DFT results

Formula & Symmetry & Case & Method & Remark & Formation energy for E$_F$ in the middle of the band gap [eV] & Preferred defect charge q with the electron chemical potential at mid-gap [e] \\
\hline
Al8SbAs7 & F-43m & C on As's site, an ordered alloy, on the 24g site with 4 Al neighbours at a mean 2.47 Å, with the pure elements as reservoirs & rev-vdW-DF2 with HSE06 band edges & not checked against measurements & 1.69 & -1 \\
rhombohedral barium titanate & R3m & Br dopant on an O site (BrO), chemical potentials referenced to the elemental phases & r2SCAN with HSE06 band edges & not checked against measurements & 4.04 & 1 \\
2H-molybdenum diselenide & - & Pd at an interstitial site (Pd$_{i}$), chemical potentials referenced to the elemental phases & r2SCAN+rVV10 with HSE06 band edges & a lower state may be missing; not checked against measurements & 1.37 & 0.00 \\
AlIn$_3$As$_4$ & P-43m & Bi dopant on an In site (BiIn), chemically ordered alloy, elemental reservoirs (Δμ$_i$ = 0 for all species) & rev-vdW-DF2 with HSE06 band edges & not checked against measurements & 1.48 & 1 \\